AuCoS$_{2}$ in R-3m was studied in evGW@r²SCAN, where its theoretical band gap equals 1.5 eV.